Simulation summary

iron cobalt phosphide FeCo₃P₂ (P4mm) / r2SCAN / magnetic moment 0.00 μB per atom